GGA-PBEsol run on AgSbGa₂S₅, Sn atom occupying a Sb lattice site in a sheet, 1 in 4 finished: substitution energy = -0.6 eV
MACE-MPA-0 (machine-learned potential) run on Ga₄AlP₂Sb₃ (space group Cm), N atom occupying a P lattice site (next to 1 Al and 3 Ga), 1 in 6 finished: substitution energy = 1.4 eV
r2SCAN+SOC run on Nb7B6S (space group P-1), close pair (remark: doubtful: it includes the strain energy of another functional's geometry) finished: interaction energy of the pair (negative for attraction) = 0.049 eV
r²SCAN run on Ca₂Ni₃CuSi₂ (space group P3m1) finished: lattice constant a = 3.981 Å, lattice constant c = 9.896 Å, density = 4.596 g/cm³, mean distance to the nearest neighbour = 2.450 Å, shortest distance between two atoms = 2.307 Å